First-principles data

When the vapor-phase elimination of atomic I from SbH2I to give SbH2 is calculated with PBE0-D3(BJ)//ωB97X-D3(BJ) (remark: not checked against measurements), the ΔE_diss(0 K) is 2.15 eV.
We ran HSE06 on r²SCAN geometries on an O atom (bonded to 2 In, 1 Ga and 1 Zn; 3.13 Å from the defect) at an O vacancy (charge 0; the missing O was bonded to 3 In and 1 Ga; nearest metals In at 1.7 Å, In at 2.2 Å, Ga at 2.2 Å, In at 2.3 Å and Ga at 3.5 Å) in amorphous InGaZnO4 (remark: such values missed their lab check; a learned potential made the glass; it may ionize in a larger cell) and found that its oxygen-17 quadrupolar coupling C_Q is 1.14 MHz.